Simulation summary

According to r2SCAN, Ni5Ag in P4/mmm, no. 123 has a density of states within about 0.2 eV of the Fermi level of 1.130 states/eV per atom, a spin polarisation near the Fermi level of -72.12 % and a largest spin moment on one atom of 0.799 μB.
At the PBEsol level, Co3Cu in I4/mmm shows a density of states within about 0.2 eV of the Fermi level of 1.280 states/eV per atom, a mean Fermi velocity of 2.450 10⁵ m/s, a spin polarisation near the Fermi level of -74.98 % and a largest spin moment on one atom of 1.704 μB.
At the vdW-DF-cx level, TiWAu in P-3m1, no. 164 shows a density of states within about 0.2 eV of the Fermi level of 0.875 states/eV per atom.
According to PBEsol, NbPdGe in I4/mmm, no. 139 has a density of states within about 0.2 eV of the Fermi level of 0.529 states/eV per atom, a shear modulus (Hill average) of 78.24 GPa, a Young's modulus (Hill average) of 207.2 GPa, an elastic constant C11 of 259.8 GPa, an elastic constant C12 of 185.5 GPa and an elastic constant C13 of 129.6 GPa.
According to MS0, Ti4Ru3Al in Pmmm, no. 47 has a density of states within about 0.2 eV of the Fermi level of 0.434 states/eV per atom.
At the AM05 level, HgCu4 in I4/m shows a density of states within about 0.2 eV of the Fermi level of 0.284 states/eV per atom.
According to HSE06, WTi in P42/mmc has a density of states within about 0.2 eV of the Fermi level of 0.677 states/eV per atom.
According to PBEsol, SrLaCu2As2 in P-3m1, no. 164 (cell parameters taken from SrLaPt2As2) has a density of states within about 0.2 eV of the Fermi level of 0.360 states/eV per atom, a Drude plasma energy (mean over directions) of 2.483 eV, a Drude plasma energy (in the basal plane) of 2.946 eV, a Drude plasma energy (along c) of 1.070 eV, a resistivity times mean free path, ρλ (mean over directions) of 30.44 10⁻¹⁶ Ω m² and a resistivity times mean free path, ρλ (in the basal plane) of 22.07 10⁻¹⁶ Ω m².
At the SCAN level, MoPd4 in I4/m, no. 87 (biaxially strained by +1% in the (001) plane) shows a density of states within about 0.2 eV of the Fermi level of 0.776 states/eV per atom.
At the optB88-vdW level, SnSi4GeC4 in Cm, no. 8 shows a density of states within about 0.2 eV of the Fermi level of 0.079 states/eV per atom.
At the HSE06 level, hcp Au shows a density of states within about 0.2 eV of the Fermi level of 0.244 states/eV per atom and a mean Fermi velocity of 15.95 10⁵ m/s.
At the PBEsol level, Sn2Si3C4Ge in R3m, no. 160 shows a density of states within about 0.2 eV of the Fermi level of 0.128 states/eV per atom, a shear modulus (Hill average) of 80.10 GPa, a Young's modulus (Hill average) of 201.3 GPa, an elastic constant C11 of 232.1 GPa, an elastic constant C12 of 81.79 GPa and an elastic constant C13 of 74.24 GPa.